DFT results

ωB97M-V/SMD//B3LYP-D4 with no outer waters predicts that Cu(C₃H₄N₂)₂(OH)(H₂O)₂⁺ (aq) (square pyramidal, doublet, ligand bound by 2 ring N, protonated at ring N ×2; ligand, in any protonation state: pyrazole) has an ε_HOMO of -9.751 eV, an orbital energy of the possibly diffuse LUMO of -0.195 eV, a continuum solvation free energy ΔG_solv of -250.5 kJ/mol and a molecular dipole moment referenced to the center of mass of 5.58 D.
HSE06 gives F on O's site next to Sc on Hf's site in monoclinic HfO2 (P21/c) (charge -1, spin 1/2, on the O site with 3 Hf at a mean 2.08 Å, about C1 symmetry, nucleus: Sc with 6 O at 2.05 to 2.31 Å and 1 F at 2.19 Å, part of the defect, 4.21 Å from the atom with the most spin) a Voronoi spin population of the atom of 0.001 electrons and a d-orbital spin population in the atom's PAW sphere of 0.001 electrons.
RPBE//rev-vdW-DF2 predicts that AlCl₃(a) → AlCl₂(a) + Cl(a) on Al-terminated Al₃Ti(110) predosed to a coverage of 6.4 I atoms/nm² (1.4 nm² cell) (remark: the layer has a lower arrangement that the search missed; the saddle has no imaginary mode on a rigid slab; getting through the layer probably has a higher barrier; the saddle is mainly another motion than the bond's breaking; it binds differently on the clean surface) has a difference in gas-referenced transition-state energy between the covered and clean surfaces (covered − clean) of 3.39 eV.
RPBE//rev-vdW-DF2 gives MoH2Cp2 adsorbed on Mo(110) (remark: the same calculation in rev-vdW-DF2 missed its lab check; an adsorbate's ring lies on the surface, and has nearly left its metal; some starts fell apart, so it may be short-lived) an adsorbate binding energy (negative = attractive) of -2.34 eV and an E_f [reference phases: Mo(s), CH₄(g), H₂(g)] of 10.77 eV.
LAK on r2SCAN geometries predicts that an O atom (bonded to 3 In; 3.23 Å from the defect) at an O vacancy with one H 2.6 Å away (charge -1; as H on metal; the missing O was bonded to 3 In and 1 Ga; the metals nearest to the vacant site are In at 1.7 Å, Ga at 2.2 Å, In at 2.2 Å, Ga at 2.5 Å and Ga at 3.5 Å) in non-crystalline In-Ga oxide of metal composition In:Ga = 2:1 (remark: such values missed their lab check; a learned potential made the glass; metals trap two of the electrons, and in HSE06 such forms are almost never as stable as charge +1) has an oxygen-17 quadrupolar coupling C_Q of 4.60 MHz.
r2SCAN with a full core hole predicts that an O atom (neighbours Zn at 1.98 Å (which has 4 O), In at 2.05 Å (6 O), In at 2.13 Å (5 O)) in amorphous In-Ga-Zn-O (In:Ga:Zn = 4:1:1) (defect-free, quenched sample 5, 1 eV broadening, energy scale calibrated to ZnO's measured peak) (remark: such values missed their lab check; a learned potential made the glass) has an O K-edge absorption threshold (taken at a cross-section of 0.25 Mb) of 531.37 eV, an E_centroid (O K-edge XAS, 528–548 eV) of 538.37 eV, a X-ray absorption peak energy Ep (O K edge, 1st of 3 peaks) of 532.9 eV, a photon energy of O K-edge absorption peak 2 of 3 of 537.9 eV and an energy of the 3rd of 3 peaks in the O K-edge XAS spectrum of 541.5 eV.
LAK on r2SCAN geometries gives a Zn atom (bonded to 5 O; 3.75 Å from the defect) at an O vacancy holding two H (charge 0; as two H on metals; the missing O was bonded to 2 In, 1 Ga and 1 Zn; nearest metals In at 2.0 Å, In at 2.2 Å, Ga at 2.3 Å, Zn at 2.8 Å and Ga at 3.3 Å) in amorphous In-Ga-Zn-O (In:Ga:Zn = 3:1:2) (remark: such values missed their lab check; a learned potential made the glass; includes a lasting rearrangement of the glass) a QCC C_Q for Zn-67 of 17.2 MHz.
harmonic transition-state theory on RPBE//rev-vdW-DF2 predicts that the reaction SiCl₄* → SiCl₃* + Cl* on Ru/Si-terminated CsCl-type RuSi(110) precovered with 6.2 Cl per nm² (0.97 nm² cell) (remark: the search may have missed a lower arrangement of the layer; may be too fast, as any rise to the separated fragments isn't counted; DFT didn't follow the whole path) has a log₁₀ of the reaction probability per gas-surface collision at 300 °C, without blocking by the layer of -31.6.
RPBE-D3(0) on r2SCAN+rVV10 geometries predicts that single Br atom on free-standing 1H-MoS₂ (monolayer), two S vacancies, one per face, at the shortest possible distance (remark: r2SCAN+rVV10 missed the one such barrier measured; bonds of the sheet break open; new bonds form within the sheet; partly strain, at r2SCAN+rVV10's lattice constant) has an energy of the penetration transition state with respect to the isolated atom of 1.35 eV, an ETS for penetration relative to ½ Br₂ of 2.47 eV and an energy at the highest point of the path through the sheet, relative to an adatom on the pristine sheet of 2.07 eV.
r2SCAN+rVV10 gives the etch step (*Ge)3GeH + H(g) → (*Ge)2GeH2 + *Ge• (H• breaking the Ge-Ge back bond) on hydrogen-terminated germanium (111) with one Ge-H bond per top-layer atom (1.25 nm² cell) (remark: this method missed its lab check on barriers; for an etchant aimed at that atom, though a free one may go elsewhere; no saddle was found; semilocal DFT tends to lower or remove radicals' barriers) an E_act (measured from the beginning of the reaction pathway) of 0.00 eV.
PBEsol on r2SCAN+rVV10 geometries predicts that perovskite-phase SrZrO₃ with 1 indium and 1 niobium co-substituted for zirconium in every 8 formula units (lowest arrangement found, stress-free, space group P-1, pseudocubic axes a ≤ b ≤ c) (remark: this method missed its lab check) has an ε∞ along a of 4.70, a b-axis optical permittivity of 4.72 and a high-frequency dielectric constant along c of 4.71.
r2SCAN gives Ru (Fm3̄m, #225) (under a constant hydrostatic pressure of 8 GPa, in tension along [100], other stresses relaxed, stress and strain counted from the hydrostatic state) (remark: past the first instability in r2SCAN) a volumetric strain at a tensile strain of 10% of 4.2 %, a volumetric strain at a tensile strain of 12.5% of 5.4 %, a volumetric strain at a tensile strain of 15% of 6.8 %, a volumetric strain at a tensile strain of 17.5% of 8.0 %, a volumetric strain at a tensile strain of 20% of 9.2 % and a volumetric strain at a tensile strain of 22.5% of 10.3 %.